Simulation summary

Q: What does HSE06 give for Ni6Au2SnPb11 (Pm) (remark: doubtful: it includes the strain energy of another functional's geometry)?
A: The energy of mixing ΔE_mix (reference states: Ni3AuSn6 and Ni3AuPb6, both in space group R-3m) is 1.388 meV/atom.